*Al(CH3CH(CH2)CH3)2Br → *Al(CH3CH(CH2)CH3)2 + *Br on Al3Sc(111) (Al/Sc termination); optB88-vdW//rev-vdW-DF2 (remark: this method puts whole depositions too far uphill); reaction energy for separately adsorbed reactants and products: -0.14 eV